Calculated properties

1. KVBr6 [#12]: r2SCAN meta-GGA mean distance from the K site to its 10 nearest neighbours 3.615 Å